| formula | symmetry | case | method | remark | result |
|---|---|---|---|---|---|
| H interstitial at Si3N4/polar Al0.25Ga0.75N interfaces | - | 5.4 Å into the amorphous Si3N4 from interface 2, the N face, (000-1), of Al0.25Ga0.75N against Si3N4, bonded to 1 N at charge +1, bonded to 1 Si at charge -1, Fermi level at the VBM of Al0.25Ga0.75N, against H2 molecules | HISS | one site in one model; not checked against measurements | formation energy (charge +1) -3.75 eV |
| AlMeCl2 adsorbed on hydroxylated α-Al2O3(0001), with 15.3 bridging OH per nm² | - | coverage 0.73 per nm², intact | HSE06-D3//r2SCAN+rVV10 | not checked against measurements; counts from the monomer, though the vapour can be largely dimers | adsorption energy (negative if bound) -2.40 eV |
| free-standing β-Ga2O3 (001) slab (C2/m phase) with 3 cation layers | - | indexed on a 12.2 × 3.0 × 5.8 Å cell, bare | r2SCAN+rVV10 | not checked against measurements; it may have no barrier to the lower form; only metastable | mean bond length of O bound to 2 cations (at the face with the higher vacuum level) 1.80 Å; mean Bader charge of O bound to 2 cations (at the face with the higher vacuum level) -1.21 e; mean bond length of O bound to 3 cations (at the face with the higher vacuum level) 1.88 Å; mean Bader charge of O bound to 3 cations (at the face with the higher vacuum level) -1.30 e |
| amorphous In-Ga-Zn oxide (In:Ga:Zn = 1:3:2) | - | H atom (of a hydroxyl; nearest O at 0.975 and 2.18 Å; its O has Ga at 1.91 Å (which has 4 O), Zn at 2.02 Å (4 O), In at 2.53 Å (5 O)) at interstitial H (charge +1; as a hydroxyl; nearest metals Ga at 2.4 Å, Zn at 2.5 Å, Ga at 2.9 Å, In at 3.0 Å and In at 3.0 Å) | DFT (r2SCAN) | such values missed their lab check, which had only other elements; a learned potential made the glass | quadrupole coupling C_Q of ²H 0.266 MHz; field-gradient asymmetry η 0.07 |
| wz-AlN:In (25 at.% of cations) with In in unbroken [0001] columns | - | stress-free, Al36In12N48 cell, single domain | DFT (LDA) | not checked against measurements | piezoelectric constant e33 1.44 C/m²; piezoelectric constant e31 -0.63 C/m²; piezoelectric constant e15 -0.40 C/m²; piezoelectric constant e31,f of a clamped film -1.09 C/m² |
| the reaction CCHCHC* → 2 CHC* on Al/Ir-terminated IrAl(110) | - | - | harmonic transition-state theory on optB88-vdW//rev-vdW-DF2 | the same calculation in rev-vdW-DF2 missed its lab check on barriers | log10 of the forward rate constant in s⁻¹ (200 °C) -4.4; log10 of the forward rate constant in s⁻¹ (300 °C) -1.2; log10 of the forward rate constant in s⁻¹ (400 °C) 1.0; log10 of the backward rate constant in s⁻¹ (300 °C, per site at unit coverages) 3.7 |
| 3C-SiC | #216 | hafnium replacing carbon, charge +2, Hf relaxed off the site, like an interstitial beside a vacancy | DFT-PBEsol | from a small supercell, whose images affect the defect strongly | on-site force constant of Hf (softest direction) 25.9 eV/Å²; on-site force constant of Hf (intermediate direction) 37.1 eV/Å²; on-site force constant of Hf (stiffest direction) 37.1 eV/Å² |
| antipolar orthorhombic (Pbca) HfO2 with Si on 3.12% of the cation sites and uncompensated vacancies on 1.56% of the O sites | - | stress-free, one quasi-random Hf31SiO63 cell | DFT (LDA) | not checked against measurements | calculated band gap (counting any defect levels) 2.06 eV |
| C | Fd-3m | Ge on C's site next to O on C's site, charge -2, atom: C with 3 C at 1.45 to 1.54 Å and 1 Ge at 2.21 Å, 2.0 Å from the defect | r2SCAN ΔSCF | such values missed their lab check | core-level C 1s binding-energy shift (relative to the perfect crystal) -4.58 eV; initial-state part of the C 1s shift (relative to the perfect crystal) -4.21 eV; final-state (screening) part of the C 1s shift (relative to the perfect crystal) -0.37 eV |
| wurtzite AlN | #186 | aluminum interstitial, charge +2, spin 1/2, about C3v symmetry, nucleus: Al with 4 N at 1.83 to 2.21 Å and 1 Al at 2.41 Å, 2.41 Å from the atom with the most spin, mean of 3 alike | r2SCAN on HSE06 geometries | this charge is never the stable one; the isotropic part lacks core polarization | isotropic ²⁷Al hyperfine coupling a -15.4 MHz; axial ²⁷Al hyperfine coupling b (A∥ = a + 2b) 4.79 MHz |
| monoclinic ZrO2 | #14 | osmium replacing zirconium, net spin 3 μB at charge +1 and 2 μB at charge 0 | r2SCAN + one-dimensional multiphonon theory with HSE06 coupling | the host also self-traps holes; other routes probably dominate; such values missed their lab check badly, and real capture can be far faster | direct multiphonon capture cross-section at 300 K (hole capture at charge 0) 3.1e-21 cm² |
| Cu | #225 | [1-12] step on the (110) surface, unreconstructed, one layer high, from the vicinal (5 3 -1) surface with terraces 4.1 Å wide, for the Cu atom with 6 neighbours within 3.03 Å | DFT-PBEsol | - | outward displacement from the bulk site (normal to the vicinal surface) -0.15 Å; mean change in its bond lengths from the bulk -2.8 %; centre of its occupied d states (relative to the Fermi level) -2.30 eV |